Calculated properties

MnO (P42/mnm, No. 136), transition: Néel | r²SCAN+U fit to orders | Weiss constant from a fit to ordered spin states -780 K [experiment: MnO (fcc, Fm-3m): Curie-Weiss temperature -610 K]